Crystal  Case  Theory  Remark  Result
amorphous InGaZnO_x (In/Ga/Zn molar ratio 1/2/1)  Zn atom (bonded to 4 O; 3.90 Å from the defect) (the higher in coupling of 2 such) at an O vacancy (charge +2; the missing O was bonded to 1 In, 2 Ga and 1 Zn; nearest metals Ga at 2.4 Å, Zn at 2.5 Å, In at 2.5 Å, Ga at 2.8 Å and Ga at 3.6 Å)  DFT (r2SCAN)  such values missed their lab check; a learned potential made the glass  QCC C_Q for Zn-67 22.8 MHz; EFG tensor asymmetry 0.81
InGaZnO₄ (amorphous, quench rate = 270 K/ps)  Zn atom (bonded to 5 O at 1.95 to 2.14 Å), quenched structure 7, no defects  LAK on r2SCAN geometries  such values missed their lab check; a learned potential made the glass  QCC C_Q for Zn-67 -6.7 MHz
amorphous InGaZnO_x (In/Ga/Zn molar ratio 2/1/1)  Zn atom (bonded to 5 O; 3.29 Å from the defect) at interstitial H (charge -1; as H on metal; nearest metals In at 1.9 Å, In at 1.9 Å, In at 2.9 Å, Zn at 3.3 Å and Ga at 3.4 Å)  DFT (r2SCAN)  such values missed their lab check; a learned potential made the glass; usually not the lowest form at this charge  QCC C_Q for Zn-67 -22.2 MHz; EFG tensor asymmetry 0.41
amorphous In-Zn oxide (In:Zn = 1:3)  Zn atom (neighbours O at 1.88, 1.90 and 2.39 Å; H at 1.75 Å; nearest metal Zn at 2.70 Å; 1.75 Å from the defect) at an O vacancy holding one H (charge +1; as H on metal; the missing O was bonded to 2 In and 2 Zn; nearest metals In at 2.1 Å, Zn at 2.2 Å, In at 2.5 Å, Zn at 2.7 Å and Zn at 2.7 Å)  DFT (r2SCAN)  such values missed their lab check; a learned potential made the glass; the sign means little, as η is near 1  QCC C_Q for Zn-67 -38.9 MHz; EFG tensor asymmetry 0.92
amorphous In-Ga-Zn oxide (In:Ga:Zn = 1:1:4)  Zn atom (bonded to 4 O at 1.93 to 2.01 Å) (the higher in coupling of 2 such), defect-free, quenched sample 1  r2SCAN with semicore states  such values missed their lab check; a learned potential made the glass  QCC C_Q for Zn-67 18.0 MHz
amorphous InGaZnO_x (In/Ga/Zn molar ratio 1/3/2)  Zn atom (bonded to 4 O at 1.95 to 2.05 Å), quenched structure 1, no defects  r2SCAN with semicore states  such values missed their lab check; a learned potential made the glass  QCC C_Q for Zn-67 23.0 MHz
amorphous In-Ga-Zn oxide (In:Ga:Zn = 1:1:2)  Zn atom (bonded to 4 O; 3.63 Å from the defect) at an O vacancy holding two H (charge 0; as two H on metals; the missing O was bonded to 3 In and 1 Zn; nearest metals In at 2.1 Å, Zn at 2.3 Å, In at 2.5 Å, In at 2.6 Å and Zn at 3.4 Å)  DFT (r2SCAN)  such values missed their lab check; a learned potential made the glass; includes a lasting rearrangement of the glass  QCC C_Q for Zn-67 -23.5 MHz; EFG tensor asymmetry 0.47
amorphous indium zinc oxide with an atomic In:Zn ratio of 1:5  Zn atom (bonded to 4 O at 1.91 to 2.01 Å) (the higher in coupling of 2 such), quenched structure 2, no defects  HSE06 on r2SCAN geometries  such values missed their lab check; a learned potential made the glass  QCC C_Q for Zn-67 15.5 MHz